Calculated properties

| Formula | Space group | System | experiment | Theory | Remark | Computed energy gap [eV] |
|---|---|---|---|---|---|---|
| Cs2PtC2 | P-3m1 | - | - | GLLB-SC | - | 2.66 |
| ZrO2 | Pnma | - | ZrO2 (phase not stated): band gap 5.8 eV (indirect) | GLLB-SC | - | 7.32 |
| BiSbAs<sub>2</sub>O<sub>10</sub> | P-1 | - | - | PBE | doubtful | 1.19 |
| InGa2P2As | - | (100) film, about 8 Å thick (on the ordered crystal's own axes) | - | HSE06@PBE | - | 1.93 |
| NdYTa<sub>2</sub>O<sub>8</sub> | P2 | - | - | r2SCANh | - | 4.34 |
| MoC (molybdenum monocarbide) | P6<sub>3</sub>/mmc | (10-10)-oriented surface, 10.1 Å film | bulk MoC (NaCl type, Fm-3m): band gap 0 eV (a metal, no gap) | rVV10 | - | 0.00 |
| NaCl-type mercuric sulfide | - | - | HgS (α (trigonal)): band gap 2.0 eV | WC | - | 0.00 |
| LiBaBi | P-62m | - | - | HSE06@PBE | - | 1.04 |
| TiNbW2Al12 | I4/mmm | - | - | LDA | - | 0.00 |
| La<sub>2</sub>ScAlO<sub>6</sub> | Cm | - | - | PBEsol | - | 3.10 |
| cubic BaSnO3 | Pm-3m | - | band gap 3.1 eV (perovskite) | WC | - | 0.79 |
| 3R-molybdenum(IV) sulfide | R3m | - | - | HSE06 | - | 1.29 |